[r2SCAN+SOC] CsErO2 (cesium erbium oxide) [R-3m]: magnetic moment per atom = 0.74 Bohr magnetons per atom
[SCAN] Hf2Co6B (hafnium cobalt boride) [Fm-3m], (001) plane strained biaxially by +0.75%: magnetic moment per atom = 0.32 Bohr magnetons per atom
[AM05] Os-Pt-Ni compound OsPt4Ni3 [I4/mmm]: magnetic moment per atom = 0.23 Bohr magnetons per atom
[r2SCAN+SOC] MnRh2Cd4 [P4/mmm]: magnetic moment per atom = 0.00 Bohr magnetons per atom
[DFT (LDA)] VPd5 [Cmmm], -1.6% biaxial strain in the (100) plane: magnetic moment per atom = 0.12 Bohr magnetons per atom
[SOGGA] ScFe6Ge4 (scandium iron germanide) [R-3m], ↑↑ spin arrangement: magnetic moment per atom = 0.91 Bohr magnetons per atom
[DFT (r2SCAN)] MnHg3Se4 [P-43m], spins ferromagnetic: magnetic moment per atom = 0.62 Bohr magnetons per atom
[hybrid DFT (HSE06)] MnNiV2O7 (manganese nickel vanadium oxide) [C2] (remark: not the ground state; doubtful: it relaxed to a cell whose proportions differ from the given one's by over 8%): magnetic moment per atom = 0.64 Bohr magnetons per atom
[hybrid DFT (HSE06)] Ru-Co-Ni-Al compound RuCo2NiAl4 [P4/mmm], (100) plane strained biaxially by -1.2%: magnetic moment per atom = 0.20 Bohr magnetons per atom
[hybrid DFT (HSE06)] PrLuSe3 (praseodymium lutetium selenide) [Cmcm]: magnetic moment per atom = 0.40 Bohr magnetons per atom
[DFT (LDA)] BaFe2Se4 (barium iron selenide) [I4/m] (remark: not the ground state): magnetic moment per atom = 0.00 Bohr magnetons per atom
[DFT-PBEsol] Mn3Ga [P63/mmc] (remark: not the ground state): magnetic moment per atom = 0.78 Bohr magnetons per atom; vs expt.: Mn3Ga (tetragonal D0_22, I4/mmm): saturation moment per atom = 0.25 μB (approximate value)
[hybrid DFT (HSE06)] Cr-Zn compound CrZn3 [I4/mmm], AFM stacking of FM (001) layers: magnetic moment per atom = 0.00 Bohr magnetons per atom
[BEEF-vdW] Fe-Co-Pt compound Fe4CoPt3 [P4/mmm]: magnetic moment per atom = 1.76 Bohr magnetons per atom
[r2SCAN+rVV10] Ti2TaMoSe8 (titanium tantalum molybdenum selenide) [Cm]: magnetic moment per atom = 0.09 Bohr magnetons per atom
[vdW-DF-cx] K4IrS4 (potassium iridium sulfide) [C2/m] (remark: not the ground state): magnetic moment per atom = 0.30 Bohr magnetons per atom